First-principles data

HSE06 predicts that Na_i in diamond cubic silicon in Fd-3m, no. 227 (remark: a lower state may be missing; this method missed its lab check) has a most positive thermodynamically stable charge state of 1 e and a lowest stable defect charge state of 0.00 e.
HSE06 predicts that K_i in c-indium oxide (remark: a lower state may be missing; this method missed its lab check) has a most positive thermodynamically stable charge state of 1 e and a lowest stable defect charge state of 0.00 e.
r2SCAN+rVV10 with HSE06 band edges gives Pb on W's site in 2H-WS2 in P63/mmc (remark: a lower state may be missing) a most positive thermodynamically stable charge state of 0.00 e.
DD-RSH-CAM predicts that B_Cd in cubic cadmium sulfide in F-43m, no. 216 (remark: a further charge may be stable; this method missed its lab check) has a most positive thermodynamically stable charge state of 1 e and a lowest stable defect charge state of 0.00 e.